gas-phase reaction Si(NMe2)3(dmp) → Si(NMe2)3 + dmp, dmp: 3-dimethylaminopropyl
functional: CCSD(T)//PBE0-D3(BJ)
remark: not checked against measurements
bond strength as the dissociation enthalpy at T = 298 K: 375.8 kJ/mol

the gas-phase reaction Cr(dmamp)3 → Cr(dmamp)2 + dmamp, dmamp: 1-dimethylamino-2-methyl-2-propoxo
functional: PBE0-D3(BJ)
remark: not checked against measurements
bond strength as the dissociation enthalpy at T = 298 K: 261.0 kJ/mol
entropy of reaction, ΔS_rxn (T = 298 K, P = 1 bar): 261 J/(mol K)

gas-phase reaction MoEt6 → MoEt5 + Et
functional: ωB97M(2)//PBE0-D3(BJ)
bond strength as the dissociation enthalpy at T = 298 K: 103.1 kJ/mol

gas-phase reaction Zr(CH2Ph)(NMe2)3 → Zr(NMe2)3 + CH2Ph
functional: ωB97M-V//PBE0-D3(BJ)
remark: not checked against measurements
bond strength as the dissociation enthalpy at T = 298 K: 283.3 kJ/mol
reaction free energy at 298 K and 1 bar: 227 kJ/mol
reaction free energy at 500 K and 1 bar: 186 kJ/mol
reaction free energy at 700 K and 1 bar: 145 kJ/mol

the gas-phase reaction Si(OtBu)4 → Si(OtBu)3 + OtBu
functional: ωB97M(2)//PBE0-D3(BJ)
remark: not checked against measurements
bond strength as the dissociation enthalpy at T = 298 K: 535.1 kJ/mol

gas-phase reaction Ti(iPr)4 → Ti(iPr)3 + iPr
functional: ωB97M-V//PBE0-D3(BJ)
bond strength as the dissociation enthalpy at T = 298 K: 231.3 kJ/mol
reaction free energy at 298 K and 1 bar: 174 kJ/mol
reaction free energy at 500 K and 1 bar: 134 kJ/mol
reaction free energy at 700 K and 1 bar: 94 kJ/mol

gas-phase reaction BiH2I → BiH2 + I
functional: ωB97M-V//PBE0-D3(BJ)
remark: not checked against measurements
bond strength as the dissociation enthalpy at T = 298 K: 182.0 kJ/mol
reaction free energy at 298 K and 1 bar: 147 kJ/mol
reaction free energy at 500 K and 1 bar: 124 kJ/mol
reaction free energy at 700 K and 1 bar: 100 kJ/mol

the gas-phase reaction Ta(NtBu)(OiPr)3 → Ta(NtBu)(OiPr)2 + OiPr
functional: PBE0-D3(BJ)
remark: not checked against measurements
bond strength as the dissociation enthalpy at T = 298 K: 470.0 kJ/mol
entropy of reaction, ΔS_rxn (T = 298 K, P = 1 bar): 228 J/(mol K)